First-principles data

* Si DB with three O nearest neighbours near the Si(001)/SiO$_{2}$ interface (model #2), 2.6 Å into the amorphous SiO2 from interface 1, total charge 0, reaction: Si-H + HCl → Si-Cl + H2: HISS (remark: one path at one site in one model; not checked against measurements) ΔE$_{IS}$ relative to a lone neutral passivated DB and HCl gas 0.13 eV, transition-state energy relative to the isolated neutral passivated site and gas-phase HCl 2.19 eV, product-state energy referenced to the isolated neutral passivated defect and gaseous HCl -0.31 eV, ΔE(∞), reactants and products each at infinite separation -0.34 eV
* threefold-coordinated Si atom bonded to two Si and one O, close to the interface of HfO$_{2}$/SiO$_{2}$ on Si(001), 0.5 Å into the Si from interface 4, the lower (001) face of Si against SiO2, total charge 0, reaction: Si-H + HCl → Si-Cl + H2: r²SCAN+rVV10 (remark: one path at one site in one model; not checked against measurements) ΔE$_{IS}$ relative to a lone neutral passivated DB and HCl gas -0.71 eV, transition-state energy relative to the isolated neutral passivated site and gas-phase HCl 0.21 eV, product-state energy referenced to the isolated neutral passivated defect and gaseous HCl -1.01 eV, ΔE(∞), reactants and products each at infinite separation -1.08 eV